DFT-HSE06 gives orthorhombic BaAu₃In₃ in Pmmn a formation enthalpy of -0.5 eV/atom.
SG4 gives cubic MgBeC in F4̄3m a harmonic mean of the directional hole effective masses of 0.406 m₀ and an enthalpy of mixing ΔH_mix from the Fm3̄m end members Mg₂C and Be₂C of 246.4 meV per atom.
WC predicts that Mn substituting for Cu in Cu2ZnSnS4 in I-42m (12.5% Mn) (remark: doubtful: the moment doesn't fit the electron count, so bands are partly filled on this k-mesh) has a calculated highest occupied to lowest unoccupied eigenvalue gap of 0.000 eV.
r²SCAN+SOC gives the (101̄0) facet of hexagonal MgZr₆Bi₂ in P6̄2m (20.2 Å thin film) (remark: doubtful: it includes the strain energy of another functional's geometry) a γ_surf of 1.4 J/m2.
DFT (LDA) gives an As_N center (next to 1 Al and 3 In) in rhombohedral ordered In₀.₅Al₀.₅N in R3m (1 out of 16) (remark: doubtful: it includes the strain energy of another functional's geometry) an energy of substitution of 4.2 eV.
DFT-HSE06 predicts that a neutral v_Mg center in trigonal Sr₂MgS₃ in P3̄m1 (24-site supercell, all Δμ = 0 relative to the elemental phases) (remark: doubtful: it includes the strain energy of another functional's geometry) has a formation energy E_f of 6.7 eV.
DFT-PBEsol predicts that a Gd_Bi center in tetragonal Bi₂O₂Te (bismuth oxytelluride) in I4/mmm (1 out of 10) has a lattice parameter a of 3.962 Å, a unit cell dimension c of 12.60 Å, a doped-site bond distance d_avg, averaged over the 4 nearest neighbours of 2.287 Å and a ΔV/V (per-atom volumes) of -0.439 %.
DFT-HSE06 predicts that triclinic Y₃MnAlPS₆ in P1 (dopants close together) (remark: not the ground state; doubtful: the cell isn't fully relaxed) has a calculated maximum gap around the Fermi energy of 0.461 eV, a calculated highest occupied to lowest unoccupied eigenvalue gap of 0.461 eV, a total magnetic moment per cell of 8 Bohr magnetons, a highest spin magnetic moment among all atomic sites of 4.364 Bohr magnetons and an E_int of the pair (< 0 for attraction) of 0.482 eV.